hybrid DFT (HSE06) gives a 2D sheet of zirconium nitride chloride (space group R3̄m) (1 layer) a CBM depth below vacuum of 4.40 eV.

LDA (VWN) gives the (001) surface of CsI (space group Fm-3m) (7.8 Å film) (remark: doubtful: it includes the strain energy of another functional's geometry) a surface energy of 0.11 J/m².